B11 TiAg (space group P4/nmm), (101) surface, 13.5 Å film; r2SCAN+SOC; computed band gap 0.0 eV
BaSr8Ca4 (space group I4/m), (100) surface, 7.4 Å film; HSE03; computed band gap 0.0 eV
K3Cl2I (space group P-3m1), (11-20) surface, 6.9 Å thin film; r2SCAN+D3(BJ); computed band gap 4.2 eV
TiV2 (space group P63/mmc); r2SCAN+D3(BJ); computed band gap 0.0 eV
Sc4BiSbS2 (space group C2/c); HSE06 hybrid DFT; computed band gap 0.0 eV
CdNiF4 (space group Cmmm), (010) surface, 10.4 Å thin film; HSE06 hybrid DFT; computed band gap 4.1 eV
SnO2 (space group Pnma), (001) surface, 11.3 Å thin film; DFT (PBEsol); computed band gap 1.4 eV [experiment: bulk SnO2 (phase not stated): band gap = 3.5 eV (before swift heavy ion irradiation)]
ordered InTe0.75S0.25 (space group Fmm2); HISS; computed band gap 0.4 eV
ZrTaIr2 (space group P4/mmm), (110) surface, 8.4 Å film; HSE06 hybrid DFT; computed band gap 0.0 eV
Ge3NO4F3 (space group R3); HSE06 hybrid DFT; computed band gap 2.8 eV
Zr2Ni2Au (space group P4/mbm), (101) surface, 10.4 Å thin film; HSE12s; computed band gap 0.0 eV
Mg6In2N (space group Fm-3m), (111) surface, 5.1 Å film; HSEsol; computed band gap 0.0 eV
NaO (space group Immm), (010) surface, 4.8 Å thin film; r2SCAN+rVV10; computed band gap 2.1 eV
TiCoPtGa, (100) film, about 10 Å thick, with Pb for the outermost Ga; HSE06 hybrid DFT; computed band gap 0.0 eV
Pb2HfRuO6 (space group I4/m), (100) surface, 8.5 Å thin film; HSEsol; computed band gap 1.6 eV
K2NiF4-type Ca2SiO4 (space group I4/mmm), (001) surface, 11.6 Å film; HSE06 hybrid DFT; computed band gap 4.2 eV
ZrIr2Zn (space group Fm-3m); DFT (PBEsol); computed band gap 0.0 eV
Ba2SrZn3O6 (space group C2); DFT (PBEsol); computed band gap 2.3 eV
Hf6ZnSn2 (space group P-62m), (10-10) surface, 6.6 Å thin film; r2SCAN+SOC; computed band gap 0.0 eV